| formula | space group | case | method | result |
|---|---|---|---|---|
| NbNiB | P-62m | - | PBEsol+DMFT | max. long-lived d moment (PM state) 0.060 μ_B; largest instantaneous d-shell magnetic moment 1.704 μ_B |
| Cr2CoGe | F-43m | (110) surface, 4.0 Å film | PBEsol+DMFT | max. long-lived d moment (PM state) 1.019 μ_B; largest instantaneous d-shell magnetic moment 2.286 μ_B; quasiparticle mass renormalisation 1.828 |
| ZrNbI6 | C2/m | - | PBEsol+DMFT | max. long-lived d moment (PM state) 1.494 μ_B; largest instantaneous d-shell magnetic moment 2.069 μ_B; quasiparticle mass renormalisation 2.537 |
| Cr6Rh5Pt | Immm | (001) surface, 11.2 Å film | PBEsol+DMFT | max. long-lived d moment (PM state) 3.636 μ_B; largest instantaneous d-shell magnetic moment 3.874 μ_B |
| CrMn2Ga | Fm-3m | - | PBEsol+DMFT | max. long-lived d moment (PM state) 0.746 μ_B; largest instantaneous d-shell magnetic moment 2.140 μ_B |
| Co3Ag | P-6m2 | magnesium-for-silver substitution (Mg_Ag), 1 in 9 | PBEsol+DMFT | max. long-lived d moment (PM state) 1.099 μ_B; largest instantaneous d-shell magnetic moment 1.718 μ_B |
| FeCo2Ni2 | I4mm | gold-for-nickel substitution (Au_Ni) (next to 4 Fe and 8 Ni), 25% Au | PBEsol+DMFT | max. long-lived d moment (PM state) 2.284 μ_B; largest instantaneous d-shell magnetic moment 2.626 μ_B |
| FeCoNi4S8 | I-4m2 | - | PBEsol+DMFT | max. long-lived d moment (PM state) 0.424 μ_B; largest instantaneous d-shell magnetic moment 1.905 μ_B |